Computed values

* non-crystalline SiO2 with 4.1 surface OH groups per square nanometer, reaction [C5H13O2Si]* + Ru(chd)(CO)3 → [C5H13O2Si]Ru(chd)(CO)2* + CO (Ru(chd)(CO)3 = tricarbonyl(1,3-cyclohexadiene)ruthenium) at a full inhibitor layer of trimethoxy(propyl)silane (bound by Si(nPr)(OMe)3 + H* → SiC5H13O2* + CH4O; 2.8 per nm²), A = 1.45 nm², P = 10 Pa: transition-state theory on rev-vdW-DF2//r2SCAN+rVV10 (remark: not checked against measurements; an unconfirmed saddle; one patch of a glass that a learned potential made; the slab has a lower form; with estimated vibrations) log10 of the net rate per site in s⁻¹ at 150 °C, ignoring competing reactions -19.0, log10 of the net rate per site in s⁻¹ at 250 °C, ignoring competing reactions -15.4, log10 of the net rate per site in s⁻¹ at 350 °C, ignoring competing reactions -13.0
* bare Cu(111) surface, reaction C11H19O2* + H2 → Hthd + H* at a full inhibitor layer of 2,2,6,6-tetramethyl-3,5-heptanedione (enol) (bound by Hthd → C11H19O2* + ½ H2; 1.3 per nm²), A = 1.48 nm², P = 10 Pa: transition-state theory on r2SCAN+rVV10 (remark: this method missed its lab check on layers' densities and losses) log10 of the net rate per site in s⁻¹ at 150 °C, ignoring competing reactions -2.2, log10 of the net rate per site in s⁻¹ at 250 °C, ignoring competing reactions -1.3, log10 of the net rate per site in s⁻¹ at 350 °C, ignoring competing reactions -0.6, log10 of the net rate per site in s⁻¹ at 450 °C, ignoring competing reactions -0.1
* bare Ru(0001), reaction Ru(tmm)(CO)3 → Ru(tmm)(CO)2* + CO* (Ru(tmm)(CO)3 = tricarbonyl(trimethylenemethane)ruthenium) at a full inhibitor layer of acetic acid (bound by AcOH → C2H3O2* + ½ H2; 7.6 per nm²), 1.57 nm² cell, gas at 10 Pa: transition-state theory on rev-vdW-DF2//r2SCAN+rVV10 (remark: not checked against measurements; a surface atom is drawn up, over an unknown barrier; from a constrained structure, not a true saddle; its electronic state is in doubt; other bonds change too; the final products' energy is unknown; with estimated vibrations) log10 of the net rate per site in s⁻¹ at 150 °C, ignoring competing reactions -72.9, log10 of the net rate per site in s⁻¹ at 250 °C, ignoring competing reactions -59.2, log10 of the net rate per site in s⁻¹ at 350 °C, ignoring competing reactions -49.8
* non-crystalline Al2O3 with 7.2 surface OH groups per square nanometer, reaction Mo(CO)6 → Mo(CO)5* + CO at a full inhibitor layer of (dimethylamino)dimethyl(octyl)silane (bound by SiMe2(nOct)(NMe2) + H* → SiC10H23* + C2H7N; 2.7 per nm²), A = 1.11 nm², P = 10 Pa: transition-state theory on rev-vdW-DF2//r2SCAN+rVV10 (remark: not checked against measurements; from a constrained structure, not a true saddle; one patch of a glass that a learned potential made; the final products' energy is unknown; the slab has a lower form; with estimated vibrations) log10 of the net rate per site in s⁻¹ at 150 °C, ignoring competing reactions -71.6, log10 of the net rate per site in s⁻¹ at 250 °C, ignoring competing reactions -58.0, log10 of the net rate per site in s⁻¹ at 350 °C, ignoring competing reactions -48.7
* non-crystalline HfO2 with 6.7 surface OH groups per square nanometer, reaction O-H* + HfCp(OMe)3 → O-Hf(OMe)3* + CpH (HfCp(OMe)3 = (cyclopentadienyl)trimethoxohafnium) at a full inhibitor layer of bis(dimethylamino)dimethylsilane (bound by SiMe2(NMe2)2 + H* → SiC4H12N* + C2H7N; 1.7 per nm²), less one molecule per cell,, A = 1.19 nm², P = 10 Pa: transition-state theory on r2SCAN+rVV10 (remark: not checked against measurements; a higher saddle may lie on the way; one patch of a glass that a learned potential made; with estimated vibrations) log10 of the net rate per site in s⁻¹ at 150 °C, ignoring competing reactions -2.8, log10 of the net rate per site in s⁻¹ at 250 °C, ignoring competing reactions -0.6, log10 of the net rate per site in s⁻¹ at 350 °C, ignoring competing reactions -1.6
* 2×1-reconstructed Si(100) with both atoms of each dimer terminated by one H apiece, reaction Si-H* + HfCp2Cl2 → Si-Hf(C5H5)Cl2* + CpH (HfCp2Cl2 = dichlorobis(cyclopentadienyl)hafnium), A = 1.18 nm², P = 10 Pa: transition-state theory on ωB97M-V//r2SCAN+rVV10 (remark: r2SCAN+rVV10 missed its lab check on sticking probabilities; with estimated vibrations) log10 of the net rate per site in s⁻¹ at 150 °C, ignoring competing reactions -22.4, log10 of the net rate per site in s⁻¹ at 250 °C, ignoring competing reactions -18.4, log10 of the net rate per site in s⁻¹ at 350 °C, ignoring competing reactions -15.7, log10 of the net rate per site in s⁻¹ at 450 °C, ignoring competing reactions -13.7
* amorphous Si3N4 with 4.3×10¹⁴ cm⁻² NH2 and 4.3×10¹⁴ cm⁻² NH, reaction N-H* + HfCp(NMe2)3 → N-Hf(C5H5)(NMe2)2* + HNMe2 (HfCp(NMe2)3 = (cyclopentadienyl)tris(dimethylamido)hafnium) at a full inhibitor layer of trichloro(propyl)silane (bound by Si(nPr)Cl3 + H* → SiC3H7Cl2* + HCl; 2.6 per nm²), A = 1.16 nm², P = 10 Pa: transition-state theory on optB88-vdW//r2SCAN+rVV10 (remark: not checked against measurements; from a constrained structure, not a true saddle; its edge-sharing tetrahedra may be unusually reactive; one patch of a glass that a learned potential made; the final products' energy is unknown; the slab has a lower form; with estimated vibrations) log10 of the net rate per site in s⁻¹ at 150 °C, ignoring competing reactions -34.0, log10 of the net rate per site in s⁻¹ at 250 °C, ignoring competing reactions -28.3, log10 of the net rate per site in s⁻¹ at 350 °C, ignoring competing reactions -24.4
* bare W(110) surface, reaction HfCp2Cl2 → Hf(C5H5)2Cl* + Cl* (HfCp2Cl2 = dichlorobis(cyclopentadienyl)hafnium), A = 1.13 nm², P = 10 Pa: transition-state theory on rev-vdW-DF2//r2SCAN+rVV10 (remark: this method missed its lab check on sticking probabilities; an upper limit; no saddle was found; the adsorbed molecule has a nearly broken bond) log10 of the net rate per site in s⁻¹ at 150 °C, ignoring competing reactions 4.1, log10 of the net rate per site in s⁻¹ at 250 °C, ignoring competing reactions 4.1, log10 of the net rate per site in s⁻¹ at 350 °C, ignoring competing reactions 4.0, log10 of the net rate per site in s⁻¹ at 450 °C, ignoring competing reactions 2.1